When Cu2PbO2 (C2/c) (+2.25% shear strain between [001] and [010]) is calculated with r²SCAN (remark: doubtful), the orientationally averaged effective hole mass (harmonic average) is 1.825 m_0.
When Sr2ZrHfO6 (I4/m) is calculated with PBE, the formation energy from the elements is -3.37 eV/atom.